First-principles data

When Ir(cyclo[C(CHCH3)CHCHCHCH])(chd) adsorbed on Ir(111) (chd: 1,3-cyclohexadiene) is calculated with optB88-vdW//rev-vdW-DF2 (remark: the same calculation in rev-vdW-DF2 missed its lab check), the E$_f$ [reference phases: Ir(s), CH$_4$(g), H$_2$(g)] is 10.50 eV.

We ran r2SCAN on N on O's site in amorphous In-Ga-Zn oxide (In:Ga:Zn = 4:1:1) (at an O site originally bonded to In at 2.05 Å, In at 2.18 Å, In at 2.26 Å, In at 2.46 Å, Fermi level at the conduction band minimum, against ½N2 and ½O2) (remark: a learned potential made the glass; not checked against measurements, and a related check on crystals missed; a single hole may be bound too weakly; one site in one model) and found that its defect formation energy, q = 0 is 4.65 eV.

When Cl on O's site in amorphous In-Ga oxide (In:Ga = 1:5) (at an O site originally bonded to Ga at 1.87 Å, Ga at 1.91 Å, Ga at 1.92 Å, Fermi level at the conduction band minimum, against ½Cl2 and ½O2) is calculated with DD-PBE0 (remark: a learned potential made the glass; not checked against measurements; one site in one model), the defect formation energy, q = +1 is 2.87 eV and the defect formation energy, q = -1 is 3.75 eV.

We ran HISS on interstitial O in amorphous In-Ga oxide (In:Ga = 1:2) (at a site where it rests at charge 0 as a peroxide ion, with O bonded to Ga at 1.95 Å, In at 2.18 Å, and O bonded to In at 2.14 Å, In at 2.15 Å, Fermi level at the conduction band minimum, against ½O2) (remark: a learned potential made the glass; not checked against measurements, and a related check on crystals missed; one site in one model; includes a lasting rearrangement of the glass) and found that its defect formation energy, q = -2 is -2.31 eV.

We ran r2SCAN+rVV10//rev-vdW-DF2 on CHCCHCHC on the (0001) surface of cobalt (remark: the same calculation in rev-vdW-DF2 missed its lab check) and found that its reaction energy of formation from gaseous CH$_4$ and gaseous H$_2$ is 6.34 eV.

We ran RPBE//rev-vdW-DF2 on BCl$_2$ on the (111) surface of molybdenum (remark: the same calculation in rev-vdW-DF2 missed its lab check) and found that its E$_{form}$ (ref. HCl(g), BH$_3$(g), H$_2$(g)) is -2.43 eV.

When a-In-Ga-Zn-O (In:Ga:Zn = 2:1:3) containing an F_i defect (fluoride site at q = -1, F–Ga bond lengths 1.89 and 2.12 Å, Fermi level at the CBM, referenced to ½F$_2$) is calculated with HISS (remark: a learned potential made the glass; not checked against measurements; one site in one model), the defect formation energy, q = -1 is -3.58 eV.

When the F_O defect in a-In-Ga-Zn-O with a cation ratio of In:Ga:Zn = 2:3:1 (Fermi level at E$_c$, reference states 1/2 F$_2$ and 1/2 O$_2$, first shell of the O site before defect formation: Ga 1.86 Å, Zn 2.05 Å, In 2.10 Å, In 2.30 Å) is calculated with HSE06 (relaxed in HSE06) (remark: a learned potential made the glass; not checked against measurements; one site in one model), the defect formation energy, q = +1 is -0.65 eV and the defect formation energy, q = -1 is 1.53 eV.

We ran rev-vdW-DF2 on AlH(CH3) adsorbed on Al-terminated θ-CuAl2(001) precovered with 2.2 acac per nm² (1.83 nm² cell, acac: acetylacetonate) (remark: this method missed its lab check on clean surfaces; the surface itself rearranges; the layer has a lower arrangement that the search missed) and found that its ΔE$_{form}$ with Al(s) and CH$_4$(g) as reference states is -0.27 eV.

When a-In-Ga-Zn-O (In:Ga:Zn = 2:1:2) containing an Cl_i defect (averaged over sites, Fermi level at E$_C$, chemical potential from ½Cl$_2$) is calculated with DD-PBE0 (remark: a learned potential made the glass; not checked against measurements), the defect formation energy, q = -1 is -1.01 eV.

We ran rev-vdW-DF2 on SiClN(CH$_3$)$_2$(ads) on the mixed Ni–Si termination of NiSi(010) (unit cell edges b < a < c) (remark: this method missed its lab check) and found that its formation energy relative to CH$_4$(g), NH$_3$(g), SiH$_4$(g), HCl(g) and H$_2$(g) is -1.33 eV.

When near-interface V_O, monoclinic HfO$_2$(001) on amorphous SiO$_2$ (6.2 Å into the amorphous SiO2 from interface 2, at a site bonded to 2 Si, Fermi level at the VBM of monoclinic HfO2, against O2 molecules) is calculated with HISS (remark: one site in one model; not checked against measurements), the formation energy (q = 0) is 5.94 eV.